OSiMe3- and OH-terminated amorphous SiO2 (2.1 and 2.1 per nm², respectively), C atom (in C7H6O; bonded to H, O and C, and to C of the surface) of reacted benzaldehyde (turned into C8H9O (with CH3 from the slab, on Si)), 0.69 nm⁻² coverage
functional: r2SCAN ΔSCF on r2SCAN+rVV10 geometries
remark: its lab check passed, but had no case like this; one small patch, and a learned potential made the glass; the surface is metastable, as it has a lower form; other products may be lower
binding energy Eb of the carbon 1s level with respect to the vacuum level of the surface without adsorbates (calibrated to one measured line): 291.46 eV

(0001) surface of ruthenium with every fcc hollow occupied by one hydrogen atom, C atom (bonded to 2 H and 2 C) of intact adsorbed (3-aminopropyl)triethoxysilane, 0.63 nm⁻² coverage
functional: PBEsol ΔSCF on r2SCAN+rVV10 geometries
remark: its lab check passed, but had no case like this; at best metastable, as a reacted form is lower; the hole is probably overscreened in this small cell
C 1s core-level binding energy relative to EF (calibrated against one experimental peak): 285.29 eV

hydroxylated monoclinic HfO2(-111), with 2.3 terminal OH and 2.3 bridging OH per nm², C atom (in C11H19O2; bonded to H and 2 C) of reacted 2,2,6,6-tetramethyl-3,5-heptanedione (enol) (split into C11H19O2 (on Hf) and H (on O)), coverage 0.57 per nm²
functional: r2SCAN ΔSCF on r2SCAN+rVV10 geometries
remark: its lab check passed, but had no case like this; other products may be lower
binding energy Eb of the carbon 1s level with respect to the vacuum level of the surface without adsorbates (calibrated to one measured line): 289.29 eV

(-111)-oriented monoclinic ZrO2 after surface hydroxylation (4.5 × 10¹⁴ OH/cm² in bridging sites), C atom (bonded to 3 H and N; one of 8 alike) of intact adsorbed Sn(NMe2)4, 0.75 nm⁻² coverage
functional: r2SCAN ΔSCF on r2SCAN+rVV10 geometries
remark: its lab check passed, but had no case like this; a bond of the surface opens
binding energy Eb of the carbon 1s level with respect to the vacuum level of the surface without adsorbates (calibrated to one measured line): 289.77 eV